Simulation summary

Nb11W (space group Immm) / r²SCAN / heat of formation -0.01 eV atom⁻¹
Na3Sr2TcO6 (space group C2/m) / r²SCAN / heat of formation -2.15 eV atom⁻¹
PdPtCuAl (space group F-43m) / r²SCAN / heat of formation -0.69 eV atom⁻¹
YTa2B6 (space group P6/mmm) / r²SCAN / heat of formation -0.70 eV atom⁻¹
Gd2WO6 (space group C2/c) / r²SCAN / heat of formation -3.25 eV atom⁻¹; vs experimental value: formation enthalpy -2824 kJ/mol
SrPd4In2 (space group I4/mcm) / r²SCAN / heat of formation -0.66 eV atom⁻¹
Mn2FeIrP2 (space group Pmc21) / r²SCAN / heat of formation -0.56 eV atom⁻¹
Sc3ZnC4 (space group Immm) / r²SCAN / heat of formation -0.45 eV atom⁻¹
Cs2SnSbH (space group P21/m) / r2SCAN+rVV10 / heat of formation -0.46 eV atom⁻¹
MnC4N6 (manganese dicyanamide) (space group P42/mnm) / r²SCAN / heat of formation 0.18 eV atom⁻¹
NaSc4F12 (space group I4/mmm) / r²SCAN / heat of formation -4.00 eV atom⁻¹
Zr2Zn7 (space group R-3m) / r²SCAN / heat of formation -0.27 eV atom⁻¹